Al2AsSb (R3m), +2.4% biaxial strain in the (10-10) plane | SevenNet-0 (machine-learned potential) | volume: 27 Å³/atom
In3FeO6 (Pc) | PBE+U | volume: 13 Å³/atom
SnSi3O8 (C2) | DFT-LDA (remark: doubtful: it includes the strain energy of another functional's geometry) | formation energy from the elements: -2.7 eV/atom
TiVO4 (Pc), ε_[001] = +0.5%, uniaxial | MACE-MPA-0 (machine-learned potential) | strain energy: 0.149 meV/atom | uniaxial stress (+ tensile, − compressive): 0.941 GPa